DFT results

Within PBEsol, Y3Sc2InN6 (space group Cmmm) is found to have an electron effective mass of 0.23 mₑ. Within r²SCAN, Sr4O3F2 (space group C2/m, monoclinic) is found to have an electron effective mass of 0.51 mₑ. ScAsS4 (space group I-4, tetragonal) was studied in r²SCAN+D3(BJ)-ATM, where its electron effective mass equals 1.17 mₑ. CaSb2O4 (space group C2/m, monoclinic) was studied in r²SCAN+rVV10, where its electron effective mass equals 0.92 mₑ. Within HSE06, In5PAs3Sb (space group Imm2) is found to have an electron effective mass of 0.02 mₑ. Within TASK, AlPtMnTi (space group F-43m, cubic) is found to have an electron effective mass of 0.89 mₑ. Cs2KRbMg2Cd2Sb4 (space group Fmm2) was studied in HSE06, where its electron effective mass equals 0.17 mₑ. Within rev-vdW-DF2, TlCs2H3F6 (space group C2/m, monoclinic) (remark: doubtful) is found to have an electron effective mass of 2.99 mₑ. Within mBEEF, SrPb2Se3 (space group Immm) (remark: doubtful) is found to have an electron effective mass of 0.22 mₑ. Within rVV10, an isolated sheet of SnKFBr2 (space group P2_1/m, monoclinic) (1-layer-thick film) is found to have an electron effective mass of 0.45 mₑ. Within HSE06+D3, Mg2BrI3 (space group Pm, monoclinic) (remark: doubtful) is found to have an electron effective mass of 0.32 mₑ. Within HISS, MoZrN2 (space group P31m, trigonal) (remark: doubtful) is found to have an electron effective mass of 0.55 mₑ. Within HSE06, TlLi2Cl3 (space group P-4m2, tetragonal) is found to have an electron effective mass of 0.78 mₑ. Si2AsNO (space group P2_1, monoclinic) was studied in LAK, where its electron effective mass equals 0.62 mₑ. Within PBEsol+D3, SnCdO3 (space group R3c, rhombohedral) is found to have an electron effective mass of 0.14 mₑ. RhInF6 (space group C2/m, monoclinic) was studied in HSE06+D3 (remark: doubtful), where its electron effective mass equals 1.57 mₑ.